Compound	Case	Method	Remark	Result
free-standing (011) slab of polar orthorhombic (Pca21) ZrO2 with 6 cation layers	P ∥ c, 1×2 cell, 1 O²⁻ moved (P− face → P+ face) per 76 Å²	HSE06 on r2SCAN+rVV10 geometries	not checked against measurements; the k-mesh can miss a band edge	Eea relative to the bulk conduction-band edge (positively polarised face) 1.56 eV; electron affinity of the P− face measured from the bulk EC 1.23 eV
M-phase (P21/c) Hf0.5Zr0.5O2 (100) film with 5 layers of metal ions and vacuum on both sides	layered order with Hf and Zr each on every other plane, no surface passivation	HSE06 on r2SCAN+rVV10 geometries	not checked against measurements; the k-mesh can miss a band edge	bulk-referenced EA on the higher-vacuum-level side of the slab 3.22 eV; EA (bulk band edge, lower-vacuum-level surface) 2.97 eV
free-standing (101) slab of polar orthorhombic (Pca21) HfO2 with 5 cation layers	polar axis ∥ c, adsorbate-free	one-shot HSE06 on r2SCAN+rVV10 orbitals and geometries	not checked against measurements; it may have no barrier to the lower form; only metastable; the k-mesh can miss a band edge	Eea relative to the bulk conduction-band edge (positively polarised face) 0.78 eV; electron affinity of the P− face measured from the bulk EC 1.98 eV
freestanding (111) film of orthorhombic TiO2 (brookite, space group Pbca) with a thickness of 3 cation layers	indexed with a = 9.2 Å, b = 5.4 Å, c = 5.1 Å, no adsorbates	r2SCAN+rVV10	not checked against measurements; the k-mesh can miss a band edge	Eea relative to the bulk conduction-band edge (mean of both sides) 4.75 eV